FeRhPtAu5 in Pmm2 was studied in rev-vdW-DF2 (remark: doubtful: it includes the strain energy of another functional's geometry), where its formation energy from the elements equals 0.10 eV atom⁻¹.